Formula  Symmetry  System  Method  Calculated band gap [eV]
orthorhombic NaCNS (010)  Pnma  film thickness 10.0 Å  HSE12s  5.2